Calculated properties

According to revM06, CaZrHf2O7 (No. 5) ((001) plane strained biaxially by +2%, remaining dimensions unchanged) has a calculated direct band gap of 7.732 eV.